- trigonal ZrMoS3Te (P3m1), neutral vacancy on the S sublattice (site 1 of 6), simulation box of 36 atoms: DFT (LDA) (remark: doubtful: the average over energy may be far from the value at the Fermi level itself, and can even change the other way) density of states within about 0.4 eV of the Fermi level 0.245 states/eV per atom
- tetragonal SnGe3Se8 (P-4), In-for-Ge substitution (site 1 of 2), 1 of 6 replaced: DFT-r2SCAN (remark: doubtful: it includes the strain energy of another functional's geometry) substitution energy 0.33 eV
- ZnSiCS, (11-20) film, about 8 Å thick (on the ordered crystal's own axes), with O for the outermost S: DFT-PBEsol ionization potential 4.57 eV
- trigonal Cu2GaAl2 (P3m1): DFT-PBEsol volume 14.7 Å³/atom